{"formula": "ZnNi2F6", "sg": "P42/mnm", "xc": "r2SCAN+U and HSE06", "electronic contribution to the dielectric constant": 2.40, "ε_ionic": 3.18, "refr. index": 1.55, "birefringence": 0.035, "reflectance R (hν < E_g)": 0.046, "electronic polarizability α_e [Å³ per formula unit]": 7.70}
{"formula": "TiIrZnAl", "sg": "F4̄3m", "xc": "DFT-HSE06", "electronic contribution to the dielectric constant": 21.4, "refr. index": 4.63, "birefringence": 0.000, "reflectance R (hν < E_g)": 0.416, "electronic polarizability α_e [Å³ per formula unit]": 11.9}
{"formula": "CuGaTeS", "sg": "I2₁2₁2₁", "xc": "DFT-r2SCAN", "electronic contribution to the dielectric constant": 9.77, "ε_ionic": 2.53, "refr. index": 3.13, "birefringence": 0.036, "reflectance R (hν < E_g)": 0.266, "electronic polarizability α_e [Å³ per formula unit]": 16.2}
{"formula": "H-type lanthanum disilicate", "xc": "DFT-HSE06", "electronic contribution to the dielectric constant": 3.29, "refr. index": 1.81, "birefringence": 0.034, "reflectance R (hν < E_g)": 0.084, "electronic polarizability α_e [Å³ per formula unit]": 15.1, "expt.": "La2Si2O7 (phase not stated): refractive index = 1.752 (at 589 nm, least principal value)"}
{"formula": "AgCoF₆", "sg": "P1̄", "xc": "r2SCAN+U+rVV10 and HSE06", "electronic contribution to the dielectric constant": 3.40, "ε_ionic": 3.61, "refr. index": 1.84, "birefringence": 0.355, "reflectance R (hν < E_g)": 0.088, "electronic polarizability α_e [Å³ per formula unit]": 10.6}
{"formula": "La4N2Te2Se", "sg": "C2/m", "xc": "DFT-HSE06", "electronic contribution to the dielectric constant": 7.29, "refr. index": 2.70, "birefringence": 0.105, "reflectance R (hν < E_g)": 0.211, "electronic polarizability α_e [Å³ per formula unit]": 39.7}
{"formula": "Co(VO)2(PO4)2", "sg": "P21/c", "xc": "DFT-HSE06", "electronic contribution to the dielectric constant": 3.63, "refr. index": 1.90, "birefringence": 0.198, "reflectance R (hν < E_g)": 0.097, "electronic polarizability α_e [Å³ per formula unit]": 19.0}
{"formula": "vanadium(III) phosphate (VPO₄)", "sg": "Pnma", "xc": "DFT-HSE06", "electronic contribution to the dielectric constant": 3.28, "refr. index": 1.81, "birefringence": 0.106, "reflectance R (hν < E_g)": 0.083, "electronic polarizability α_e [Å³ per formula unit]": 7.22}
{"formula": "BaIr₂O₆", "sg": "R3", "xc": "DFT-HSE06", "electronic contribution to the dielectric constant": 12.0, "refr. index": 3.47, "birefringence": 0.454, "reflectance R (hν < E_g)": 0.305, "electronic polarizability α_e [Å³ per formula unit]": 26.1}
{"formula": "apatite-type strontium chlorophosphate", "xc": "DFT-HSE06", "electronic contribution to the dielectric constant": 2.76, "refr. index": 1.66, "birefringence": 0.003, "reflectance R (hν < E_g)": 0.062, "electronic polarizability α_e [Å³ per formula unit]": 27.0, "expt.": "refractive index = 1.65 (hexagonal, at 589 nm, in the basal plane)"}
{"formula": "Sr₂CaPtO₆", "sg": "P2₁/c", "xc": "DFT-HSE06", "electronic contribution to the dielectric constant": 7.28, "refr. index": 2.70, "birefringence": 0.162, "reflectance R (hν < E_g)": 0.211, "electronic polarizability α_e [Å³ per formula unit]": 22.3}
{"formula": "D-type holmium(III) sulfide", "xc": "DFT-r2SCAN", "electronic contribution to the dielectric constant": 6.06, "ε_ionic": 9.36, "refr. index": 2.46, "birefringence": 0.017, "reflectance R (hν < E_g)": 0.178, "electronic polarizability α_e [Å³ per formula unit]": 17.5}
{"formula": "Ca₂CrTaO₆", "sg": "C2/m", "xc": "r2SCAN+U and HSE06", "electronic contribution to the dielectric constant": 4.39, "ε_ionic": 19.1, "refr. index": 2.09, "birefringence": 0.015, "reflectance R (hν < E_g)": 0.125, "electronic polarizability α_e [Å³ per formula unit]": 14.6}
{"formula": "thallium nitrite (TlNO₂)", "sg": "P3₁21", "xc": "DFT-HSE06", "electronic contribution to the dielectric constant": 3.72, "refr. index": 1.93, "birefringence": 0.053, "reflectance R (hν < E_g)": 0.101, "electronic polarizability α_e [Å³ per formula unit]": 7.46}
{"formula": "cesium tetrafluoroarsenate(III) (CsAsF₄)", "sg": "P2₁", "xc": "DFT-r2SCAN", "electronic contribution to the dielectric constant": 2.16, "ε_ionic": 3.54, "refr. index": 1.47, "birefringence": 0.063, "reflectance R (hν < E_g)": 0.036, "electronic polarizability α_e [Å³ per formula unit]": 8.32}
{"formula": "Sr₃Mn₂O₆", "sg": "R3̄c", "xc": "r2SCAN+U and HSE06", "electronic contribution to the dielectric constant": 4.20, "ε_ionic": 9.52, "refr. index": 2.05, "birefringence": 0.152, "reflectance R (hν < E_g)": 0.118, "electronic polarizability α_e [Å³ per formula unit]": 18.0}
{"formula": "LiFeSi₂O₆", "sg": "C2/c", "xc": "DFT-HSE06", "electronic contribution to the dielectric constant": 3.18, "refr. index": 1.78, "birefringence": 0.037, "reflectance R (hν < E_g)": 0.079, "electronic polarizability α_e [Å³ per formula unit]": 10.5}
{"formula": "BaV₃O₈", "sg": "P2₁/m", "xc": "DFT-HSE06", "electronic contribution to the dielectric constant": 4.19, "refr. index": 2.05, "birefringence": 0.099, "reflectance R (hν < E_g)": 0.118, "electronic polarizability α_e [Å³ per formula unit]": 19.9}
{"formula": "Ba₂MoO₅", "sg": "I4mm", "xc": "DFT-r2SCAN", "electronic contribution to the dielectric constant": 3.43, "ε_ionic": 12.5, "refr. index": 1.85, "birefringence": 0.096, "reflectance R (hν < E_g)": 0.089, "electronic polarizability α_e [Å³ per formula unit]": 15.7}
{"formula": "SrMnRhO6", "sg": "P312", "xc": "DFT-HSE06", "electronic contribution to the dielectric constant": 8.19, "refr. index": 2.86, "birefringence": 1.080, "reflectance R (hν < E_g)": 0.232, "electronic polarizability α_e [Å³ per formula unit]": 19.9}
{"formula": "Ba7Ti(BO3)6", "sg": "R-3", "xc": "DFT-HSE06", "electronic contribution to the dielectric constant": 3.13, "refr. index": 1.77, "birefringence": 0.017, "reflectance R (hν < E_g)": 0.077, "electronic polarizability α_e [Å³ per formula unit]": 46.8}
{"formula": "HgCd3Se4", "sg": "Pmn21", "xc": "r2SCAN and r2SCAN+rVV10", "electronic contribution to the dielectric constant": 7.40, "ε_ionic": 4.57, "refr. index": 2.72, "birefringence": 0.010, "reflectance R (hν < E_g)": 0.214, "electronic polarizability α_e [Å³ per formula unit]": 37.1}
{"formula": "Cr(BF₄)F", "sg": "C2/c", "xc": "r2SCAN+U and HSE06", "electronic contribution to the dielectric constant": 1.87, "ε_ionic": 1.83, "refr. index": 1.37, "birefringence": 0.044, "reflectance R (hν < E_g)": 0.024, "electronic polarizability α_e [Å³ per formula unit]": 5.17}
{"formula": "zinc tin phosphide (ZnSnP₂)", "sg": "P4̄m2", "xc": "DFT-HSE06", "electronic contribution to the dielectric constant": 9.78, "refr. index": 3.13, "birefringence": 0.012, "reflectance R (hν < E_g)": 0.266, "electronic polarizability α_e [Å³ per formula unit]": 16.1, "expt.": "ZnSnP2 (disordered zincblende, F-43m): electronic permittivity = 8.3 (300 K)"}